Simulation summary

formula & symmetry & case & method & result \\
\hline
Ga₂TaO₅ & I4/m, #87 & - & DFT (r2SCAN) & enthalpy of formation -2.32 eV/atom \\
InTi₂RuO₅ & P2₁/m, #11 & - & r²SCAN+U & D_calc 5.51 g/cm³; energy above the convex hull of competing phases 90 meV per atom; electronic DOS g(E_F) 0.13 per eV per atom \\
RuTcO₄ & P2₁, #4 & - & DFT (r2SCAN) & D_calc 6.93 g/cm³; energy above the convex hull of competing phases 14 meV per atom; E_coh 5.40 eV/atom \\
Fe₇Al₄Ge₆ & Im-3m, #229 & - & the RPA on formation and cohesion (on r²SCAN's orbitals) & RPA cohesive energy 3.97 eV/atom; RPA energy of formation ΔE_f -0.11 eV/atom \\
GeS4 & C2/c & no spin & r²SCAN+rVV10 & D_calc 2.68 g/cm³; E_coh 3.47 eV/atom \\
K₂NaLiNb₄O₈ & P-3m1, #164 & - & hybrid DFT (HSE06) & calculated electronic band gap 2.22 eV \\
Sb(BF4)F4 & Cmcm & - & diffusion Monte Carlo on cohesion (with LDA's fixed nodes, against r²SCAN+rVV10) & diffusion Monte Carlo correction to the cohesive energy -0.07 eV/atom \\
V3As2Se3 & P21/m & - & r²SCAN+rVV10 & mean atomic volume 19.4 Å³/atom \\
FeNi3Ge4 & R3 & - & DFT (r2SCAN) & D_calc 8.54 g/cm³; energy above the convex hull of competing phases 160 meV per atom; E_coh 4.32 eV/atom; electronic DOS g(E_F) 0.29 per eV per atom \\
Th₄Ir₇Cu & R-3m, #166 & - & DFT (r2SCAN) & mean atomic volume 18.6 Å³/atom \\
Zr₂Ge₃ & Immm, #71 & - & DFT (r2SCAN) & D_calc 7.16 g/cm³; energy above the convex hull of competing phases 49 meV per atom; E_coh 5.28 eV/atom; electronic DOS g(E_F) 0.21 per eV per atom \\
Ba2Sr2Mn2TaSbO11F & I41 & (112) surface & DFT (r2SCAN) & γ_surf 0.90 J/m^2 \\